Calculated properties

We ran PBEsol on neutral interstitial niobium (Nb$_{\mathrm{i}}$) in Nb$_8$AsP$_7$ (Amm2) (32-atom cell, from the pure elements) and found that its defect formation energy is 6.09 eV. When a neutral S vacancy (site 5 of 6) in TiSn3S6Te2 (P3m1) (36-atom cell, from the pure elements) is calculated with SOGGA (remark: doubtful: it includes the strain energy of another functional's geometry), the defect formation energy is 1.47 eV. When a neutral titanium antisite on the indium site (Ti$_{\mathrm{In}}$) in TiRuRhIn (F$\bar{4}$3m) (32-atom cell, from the pure elements) is calculated with r²SCAN+rVV10, the defect formation energy is -0.76 eV. We ran r2SCAN on neutral interstitial nitrogen (N$_{\mathrm{i}}$) in Sc$_2$Ag$_3$ (I4/mmm) (25-atom cell, Sc-rich) and found that its defect formation energy is -1.79 eV. We ran r²SCAN+D3(BJ) on a neutral ruthenium antisite on the zinc site (Ru$_{\mathrm{Zn}}$) in RuZnSn$_4$ (I4/mcm) (24-atom cell, from the pure elements) and found that its defect formation energy is 0.33 eV. When a neutral missing indium atom (V$_{\mathrm{In}}$) (site 2 of 2) in In$_3$Ga$_2$P$_5$ (C2) (30-atom cell, from the pure elements) is calculated with PBEsol (remark: doubtful), the defect formation energy is 4.28 eV. We ran r2SCAN on a neutral missing selenium atom (V$_{\mathrm{Se}}$) (site 4 of 6) in Hg$_4$SiSe$_6$ (Cc) (44-atom cell, from the pure elements) and found that its defect formation energy is 1.22 eV. We ran HSE06 on a neutral N interstitial in SrRh2Ga2 (I4/mmm) (25-atom cell, from the pure elements) (remark: doubtful: it includes the strain energy of another functional's geometry) and found that its defect formation energy is 0.80 eV. When neutral interstitial antimony (Sb$_{\mathrm{i}}$) in In$_7$As$_2$Sb$_5$ (P1) (42-atom cell, from the pure elements) is calculated with MACE-MPA-0 (machine-learned potential), the defect formation energy is 1.89 eV. We ran MACE-MPA-0 (machine-learned potential) on a neutral missing copper atom (V$_{\mathrm{Cu}}$) (next to 4 Ag and 8 Cu) in Ag$_2$Cu$_3$ (P4$_2$/m) (30-atom cell, Ag-rich) and found that its defect formation energy is 0.92 eV. When a neutral missing indium atom (V$_{\mathrm{In}}$) in Sc$_2$InN$_3$ (P4/mmm) (48-atom cell, from the pure elements) is calculated with SevenNet-0 (machine-learned potential), the defect formation energy is 2.16 eV. We ran PBEsol on a neutral selenium antisite on the tellurium site (Se$_{\mathrm{Te}}$) (next to 3 Cd and 1 Zn) in Cd$_3$ZnSeTe$_3$ (Pm) (32-atom cell, from the pure elements) and found that its defect formation energy is -0.32 eV.